DFT results

formula; case; theory; Co-N bond length within the adsorbate [Å]; longest Co-Cl bond length within the adsorbate [Å]
Co(tmeda)Cl2 adsorbed on Co/Si-terminated CoSi(100) precovered with 10.2 H per nm²; 1.56 nm² cell, tmeda: tetramethylethylenediamine; rev-vdW-DF2; 2.27; 2.42